Calculated properties

According to r2SCAN with semicore states, a Zn atom (bonded to 4 O at 1.92 to 2.02 Å) in a-InGaZnO4 at a low density of 5.53 g/cm³ (defect-free, quenched sample 6) (remark: such values missed their lab check; a learned potential made the glass) has a ⁶⁷Zn NQCC (C_Q) of 21.4 MHz.